Computed values

## the aqueous cleavage of the Si-O bond of Si(OSiH3)(OH)2-OSiH3 (a cluster model of SiO2) by HF, 3 further explicit waters, etchant at 1 mol/L, associative path
ωB97M-V/C-PCM//B3LYP-D4 results
remark: this method missed its lab check; in ωB97M-V/SMD it lies below a neighboring minimum, so is no barrier from that side
ΔG of TS2 vs. separated reactants (H transfer, 25 °C): 46.4 kJ mol⁻¹

## Si–N bond cleavage in Si(NHSiH3)(OSiH3)(OH)-NHSiH3 (silicon oxynitride cluster model) via acid hydrolysis with H3O⁺ in water, 3 extra explicit H2O, [etchant] = 1 M, associative pathway
ωB97M-V/SMD//B3LYP-D4 results
remark: this method missed its lab check; in ωB97M-V/SMD it lies below a neighboring minimum, so is no barrier from that side
ΔG of TS2 vs. separated reactants (H transfer, 25 °C): 40.4 kJ mol⁻¹
Gibbs free energy of TS3 (H transfer) relative to the separated reactants at 25 °C: 50.4 kJ mol⁻¹

## cleavage of the Si–O bond by H2SO4 in water for the Si(OSiH3)2(OH)-OSiH3 cluster model of SiO2, 3 additional explicit water molecules, 1 M preassociated etchant, associative pathway
PBE0-D3(BJ)/SMD//B3LYP-D4 results
remark: this method missed its lab check; in ωB97M-V/SMD it lies below a neighboring minimum, so is no barrier from that side
G(TS2) − G(separated reactants) for the Si–O bond-breaking step at 25 °C: 71.1 kJ mol⁻¹

## the aqueous cleavage of the Si-O bond of SiH2(SiH3)-OH (a cluster model of silicon) by HF with H3O⁺, 3 further explicit waters, etchant at 1 mol/L, its parts already together, associative path
DLPNO-CCSD(T)/CBS//B3LYP-D4 plus ωB97M-V/SMD solvation results
remark: this method missed its lab check; no saddle was found, so a constrained structure stands in for it
G(TS2) − G(separated reactants) for the Si–O bond-breaking step at 25 °C: 9.8 kJ mol⁻¹

## aqueous cleavage of the Si-O bond of Si(OH)3-OAs(OH)2 (a cluster model of arsenic-doped oxide) by water, +3 explicit H2O, pure H2O, associative
PBE0-D3(BJ)/SMD//B3LYP-D4 results
remark: this method missed its lab check; in ωB97M-V/SMD it lies below a neighboring minimum, so is no barrier from that side
ΔG of TS2 vs. separated reactants (H transfer, 25 °C): 67.4 kJ mol⁻¹

## H3O⁺-assisted hydrolysis of Ga(OH)2(H2O)–PH2 (a cluster mimicking GaP) at the Ga–P bond in water, hydrolysis reaction, 3 additional explicit waters, etchant concentration 1 mol/L
PBE0-D3(BJ)/SMD//B3LYP-D4 results
remark: this method missed its lab check; in ωB97M-V/SMD it lies below a neighboring minimum, so is no barrier from that side; includes the metal's uptake of water; the metal may hold too few waters
G(TS2) − G(separated reactants) for the Ga–P bond-breaking step at 25 °C: 0.5 kJ mol⁻¹

## the aqueous cleavage of the Si-Ge bond of SiH(GeH3)(SiH3)-GeH3 (a cluster model of SiGe) by water, 3 further explicit waters, in pure water, associative path
r2SCAN-D4/SMD//B3LYP-D4 results
remark: this method missed its lab check; no saddle was found, so a constrained structure stands in for it
G(TS2) − G(separated reactants) for the Si–Ge bond-breaking step at 25 °C: 118.1 kJ mol⁻¹

## aqueous cleavage of the Si-O bond of Si(OH)2-O in the ring Si(OH)2O(SiH2O)3 (a cluster model of SiO2) by water, +3 explicit H2O, pure H2O, associative
ωB97M-V/SMD//B3LYP-D4 results
remark: this method missed its lab check; in ωB97M-V/SMD it lies below a neighboring minimum, so is no barrier from that side
ΔG‡ of TS2 (2 H transfers) measured from the separated reactants at 25 °C: 83.4 kJ mol⁻¹
TS3 free energy vs. free reactants (H transfer with Si-O bond rupture, 25 °C): 86.1 kJ mol⁻¹

## the aqueous cleavage of the Ge-O bond of Ge(OH)3-OSiH3 (a cluster model of SiGe's oxide) by HF, 3 further explicit waters, etchant at 1 mol/L, associative path
LC-ωPBE-D3(BJ)/SMD//B3LYP-D4 results
remark: this method missed its lab check; in ωB97M-V/SMD it lies below a neighboring minimum, so is no barrier from that side
ΔG of TS2 vs. separated reactants (H transfer, 25 °C): 21.8 kJ mol⁻¹

## aqueous cleavage of the Hf-O bond of Hf(OH)3-OTi(OH)3 (a cluster model of doped or mixed HfO2) by HF with H3O⁺, explicit solvation by 3 extra waters, 1 molar etchant in preassociated form, bond from metal to entering group formed first
ωB97M-V/SMD//B3LYP-D4 results
remark: this method missed its lab check; in ωB97M-V/SMD it lies below a neighboring minimum, so is no barrier from that side; includes the metal's uptake of water; the metal may hold too few waters; forms with a further bridge, which can be much lower, were left out
ΔG‡ of TS2 (2 H transfers) measured from the separated reactants at 25 °C: -93.0 kJ mol⁻¹

## aqueous-phase scission of the silicon–nitrogen bond in Si(NH2)3-N(CH3)2 (a molecular model for SiCN) by the OH⁻ ion, 3 extra explicit H2O, [etchant] = 1 M, associative pathway
r2SCAN-D4/SMD//B3LYP-D4 results
remark: this method missed its lab check; in ωB97M-V/SMD it lies below a neighboring minimum, so is no barrier from that side
ΔG of TS2 vs. separated reactants (H transfer, 25 °C): 27.7 kJ mol⁻¹

## NH3-mediated Si–N bond cleavage in the Si(OH)3-N(SiH3)2 cluster model of SiN_x in water, 3 extra explicit H2O, [etchant] = 1 M, associative pathway
ωB97M-V/SMD//B3LYP-D4 results
remark: this method missed its lab check; in ωB97M-V/SMD it lies below a neighboring minimum, so is no barrier from that side
G(TS2) − G(separated reactants) for the Si–N bond-breaking step at 25 °C: 89.1 kJ mol⁻¹

## H3PO4-induced scission of the Si–O linkage of Si(OH)2F-OH in the aqueous phase, 3 extra explicit H2O, [etchant] = 1 M, associative pathway
PBE0-D3(BJ)/SMD//B3LYP-D4 results
remark: this method missed its lab check; in ωB97M-V/SMD it lies below a neighboring minimum, so is no barrier from that side
ΔG of TS2 vs. separated reactants (H transfer, 25 °C): 25.5 kJ mol⁻¹

## acid-hydrolytic rupture of the Si–N linkage of Si(NH2)(OH)2-NH2 (a molecular model of silicon nitride) by H3O⁺ in aqueous media, 3 extra explicit H2O, [etchant] = 1 M, associative pathway
ωB97M-V/C-PCM//B3LYP-D4 results
remark: this method missed its lab check; in ωB97M-V/SMD it lies below a neighboring minimum, so is no barrier from that side
ΔG of TS2 vs. separated reactants (H transfer, 25 °C): -9.3 kJ mol⁻¹
free energy of the third transition state (2 hydrogen transfers) relative to the isolated reactants at 25 °C: -4.3 kJ mol⁻¹

## HF-induced scission of the Si–O linkage of Si(OH)2F-OH in the aqueous phase, 3 extra explicit H2O, [etchant] = 1 M, associative pathway
ωB97M-V/SMD//B3LYP-D4 results
remark: this method missed its lab check; in ωB97M-V/SMD it lies below a neighboring minimum, so is no barrier from that side
ΔG of TS2 vs. separated reactants (H transfer, 25 °C): 19.3 kJ mol⁻¹

## Si(OSiH3)2(CH3)–OSiH3 + H2F3⁻(aq) (Si–O cleavage, low-k SiCOH cluster model), 3 extra explicit H2O, [etchant] = 1 M, associative pathway
PBE0-D3(BJ)/SMD//B3LYP-D4 results
remark: this method missed its lab check; in ωB97M-V/SMD it lies below a neighboring minimum, so is no barrier from that side
Gibbs energy change from the separated reactants to transition state 2 (Si–O bond scission accompanied by 2 hydrogen transfers) at 25 °C: 65.1 kJ mol⁻¹

## aqueous cleavage of the Si-O bond of SiF3-OSO2OH (a cluster model of SiO2 in sulfuric acid) by HF, 3 extra explicit H2O, [etchant] = 1 M, associative pathway
PBE0-D3(BJ)/SMD//B3LYP-D4 results
remark: this method missed its lab check; no saddle was found, so a constrained structure stands in for it
ΔG(TS2, Si–O cleavage + H transfer) vs. separated reactants at 25 °C: -54.4 kJ mol⁻¹

## In–P hydrolysis (cluster: In(OH)2(H2O)-PH2, model for: InP, reagent and solvent: water), model with 3 extra explicit waters, bond hydrolysis in pure water
r2SCAN-D4/SMD//B3LYP-D4 results
remark: this method missed its lab check; no saddle was found, so a constrained structure stands in for it; includes the metal's uptake of water; the metal may hold too few waters
G(TS2) − G(separated reactants) for the In–P bond-breaking step at 25 °C: 98.4 kJ mol⁻¹

## HF-mediated Si–N bond cleavage in the SiF3-NH2 cluster model of SiN_x in water, 3 extra explicit H2O, [etchant] = 1 M, associative pathway
r2SCAN-D4/SMD//B3LYP-D4 results
remark: this method missed its lab check; in ωB97M-V/SMD it lies below a neighboring minimum, so is no barrier from that side
ΔG of TS2 vs. separated reactants (H transfer, 25 °C): -23.2 kJ mol⁻¹

## aqueous cleavage of the Si-Si bond of SiH2(OH)-SiH2PH2 (a cluster model of phosphorus-doped silicon) by OH⁻, 3 extra explicit H2O, [etchant] = 1 M, associative pathway
ωB97M-V/SMD//B3LYP-D4 results
remark: this method missed its lab check; in ωB97M-V/SMD it lies below a neighboring minimum, so is no barrier from that side
Gibbs free energy ΔG at 25 °C of the second transition state, in which the Si–Si bond breaks, referenced to infinitely separated reactants: 11.1 kJ mol⁻¹

## the aqueous cleavage of the Si-O bond of Si(NHSiH3)2(OH)-OSiH3 (a cluster model of silicon oxynitride) by water (helped by H3PO4), 3 further explicit waters, etchant at 1 mol/L, associative path
ωB97M-V/C-PCM//B3LYP-D4 results
remark: this method missed its lab check; in ωB97M-V/SMD it lies below a neighboring minimum, so is no barrier from that side
ΔG of TS2 vs. separated reactants (H transfer, 25 °C): 35.0 kJ mol⁻¹
Gibbs free energy of TS3 (H transfer) relative to the separated reactants at 25 °C: 53.1 kJ mol⁻¹

## bond-cleaving attack of HF, accompanied by AcOH, on the Si–N bond of the Si3N4 cluster model Si(NH2)3-NH2 in water, 3 additional explicit water molecules, 1 M preassociated etchant, associative pathway
r2SCAN-D4/SMD//B3LYP-D4 results
remark: this method missed its lab check; in ωB97M-V/SMD it lies below a neighboring minimum, so is no barrier from that side
ΔG of TS2 vs. separated reactants (H transfer, 25 °C): -63.3 kJ mol⁻¹
free energy of the Si–O bond-forming transition state TS3 relative to the isolated reactants at 25 °C: -48.7 kJ mol⁻¹
Gibbs free energy of the fourth transition state (H transfer) relative to the separated reactants at 25 °C: -65.6 kJ mol⁻¹

## the aqueous cleavage of the P-O bond of PO(OH)2-OPO(OH)2 (a cluster model of phosphosilicate glass) by HF2⁻, 3 further explicit waters, etchant at 1 mol/L, associative path
ωB97M-V/SMD//B3LYP-D4 results
remark: this method missed its lab check; in ωB97M-V/SMD it lies below a neighboring minimum, so is no barrier from that side
ΔG of TS2 vs. separated reactants (H transfer, 25 °C): 8.2 kJ mol⁻¹

## aqueous-phase Si–O bond scission by HF + H3O⁺ in the SiO2 model cluster Si(OSiH3)3-OH, 3 additional explicit water molecules, 1 M preassociated etchant, associative pathway
ωB97M-V/C-PCM//B3LYP-D4 results
remark: this method missed its lab check; in ωB97M-V/SMD it lies below a neighboring minimum, so is no barrier from that side
ΔG of TS2 vs. separated reactants (H transfer, 25 °C): 48.8 kJ mol⁻¹